Formula & System & Method & Remark & ΔE_ads (negative means binding) [eV] \\
\hline
HfI4 on the Si(100)-(2×1):H surface, one H on every dimer atom & coverage 0.85 per nm², intact & HSE06-D3//r2SCAN+rVV10 & not checked against measurements & -0.85 \\